DFT results

Calculations on Si on Hf's site next to Sn on Hf's site in monoclinic HfO2 (space group P21/c) (charge +1, spin 1/2, about C1 symmetry, nucleus: Hf with 7 O at 2.02 to 2.31 Å, 2.14 Å from the atom with the most spin) with DFT-HSE06 (remark: the isotropic part lacks core polarization) yield a smallest-magnitude principal value of the ¹⁷⁷Hf hyperfine tensor of -13.7 MHz, a ¹⁷⁷Hf A-tensor eigenvalue of intermediate magnitude of -13.9 MHz and a largest-magnitude principal value of the ¹⁷⁷Hf hyperfine tensor of -14.8 MHz.
With DFT-HSE06, we obtain for the H-Y pair (Hᵢ–Y_Hf) in ordered Hf₀.₅Zr₀.₅O₂ (space group Pc) (polar orthorhombic phase, Hf and Zr in alternate (001) planes, charge +1, spin 1/2, about C1 symmetry, nucleus: Hf with 7 O at 2.07 to 2.16 Å and 1 H at 2.42 Å, 3.22 Å from the atom with the most spin) (remark: the isotropic part lacks core polarization) a smallest-magnitude principal value of the ¹⁷⁷Hf hyperfine tensor of -5.17 MHz, a ¹⁷⁷Hf A-tensor eigenvalue of intermediate magnitude of -5.32 MHz and a largest-magnitude principal value of the ¹⁷⁷Hf hyperfine tensor of -5.75 MHz.